According to SG4, CHfLa (space group Pmmn, orthorhombic) has an average volume per atom of 21.0 Å³/atom.
At the PBEsol level, HfPdTi (space group P4/nmm, tetragonal) (at the lattice parameters of HfTiCu) shows a lowest zone-centre optic mode frequency (negative when imaginary) of 81.88 cm-1.
According to PBE0, AgScSe2 (space group P-3m1, trigonal) (P = 1 GPa) has a theoretical band gap of 1.92 eV.
At the r2SCAN level, CoW (space group Pmma, orthorhombic) (under biaxial strain of +1.5% in the (001) plane) shows an average volume per atom of 13.1 Å³/atom.
According to rigid-ion Morse (force field), Al2MgO6Ti (space group R3, rhombohedral) has an average volume per atom of 9.4 Å³/atom.
According to HISS, MoCoPt2 (space group Cmcm) has an average DOS within approximately ±0.4 eV of the Fermi level of 0.321 states/eV per atom, a degree of spin polarisation around EF of 41.92 % and a maximum spin magnetic moment on a single atom of 2.493 μB.
According to HSE06, Mo3Se2Te6Ti (space group P3m1, trigonal) (uniaxial [1-100] strain of +2%) has an average DOS within approximately ±0.4 eV of the Fermi level of 0.122 states/eV per atom.
At the PBEsol+DMFT level, AuPdSn (space group P4/nmm, tetragonal) shows a theoretical band gap of 0.00 eV.